1. magnesium carbodiimide (MgCN2) in R-3m, rhombohedral, (01-12) face: r2SCAN semilocal IP 5.64 eV, semilocal EA 1.34 eV
2. ScTiPd2 in Fm-3m, cubic: r2SCAN shear modulus G 27 GPa, elastic modulus (E) 75 GPa
3. RbNbSeS in P63mc: HSE06 calculated direct band gap 1.49 eV, calculated band gap including spin-orbit coupling 1.22 eV
4. TiMnCo in Cmcm, orthorhombic, (111) face: r2SCAN surface formation energy 2.40 J m⁻²
5. Cu2ZnSnSe3S in P1, triclinic: r2SCAN V/N 22.2 A^3/atom
6. NaAg2Mg2Ga3S8 in P2: HSE06 calculated band-gap energy 2.77 eV
7. BAsO3 in P213, cubic: r2SCAN V/N 22.4 A^3/atom
8. Lu4Co7Ga in P-3m1: r2SCAN K0 115 GPa
9. Y2ScSi2 in Immm, orthorhombic: r2SCAN theoretical density 4.12 g/cm³, energy above the lowest-energy combination of other phases 47 meV atom⁻¹, energy of cohesion 5.10 eV/atom, D(EF) 0.44 per eV per atom
10. calcite-type indium orthoborate in R-3c, rhombohedral: r2SCAN formation enthalpy -2.29 eV/atom
11. Gd2S3 in Pnma: HSE06 calculated band-gap energy 1.35 eV [expt.: Gd2S3 (phase not stated): band gap 2.55 eV]
12. SnV2I6 in P-31m, trigonal, ion: I, by: vacancy, directions: 1: r²SCAN+rVV10 (on a learned potential's structures, which DFT didn't relax again where its forces were small, with any size correction from that potential's own relaxations) migration energy for vacancy-mediated I diffusion along the most favorable pathway 0.77 eV